Compound, Symmetry, Case, Theory, Remark, Relative energy (lowest-energy terrace adatom site set to zero) [eV]
Pt (platinum), Fm-3m, "Co impurity on the (111) surface, Co adsorbed at a threefold hcp site on the terrace, one every 8.3 Å along the step direction, unreconstructed (332) vicinal with 12.8 Å wide terraces and close-packed type-B steps (triangular microfacets)", PBEsol, not checked against measurements; on a coarse k-mesh, 0.01